Task: estimate the optB88-vdW result for monoclinic RuCu₄Al₅ (space group Cm, No. 8).
Answer: density of states N(E) averaged over approximately EF ± 0.4 eV 0.325 states/eV per atom

Task: estimate the SG4 result for Sn_Bi (site 1 of 3) in monoclinic La₆SbBi₅ (space group C2/m, No. 12) (sublattice concentration 1/15).
Answer: density of states N(E) averaged over approximately EF ± 0.4 eV 0.334 states/eV per atom

Q: What does vdW-DF-C09 give for neutral V_La in orthorhombic La₂Ir₃ZnGe₄ (space group C222, No. 21) (30-atom host supercell)?
A: The density of states N(E) averaged over approximately EF ± 0.4 eV is 0.534 states/eV per atom.

Q: What does HSE06 give for neutral V_Nb (site 2 of 6) in orthorhombic Nb₁₄WPt (space group Cmmm, No. 65) (32-atom host supercell)?
A: The density of states N(E) averaged over approximately EF ± 0.4 eV is 0.817 states/eV per atom.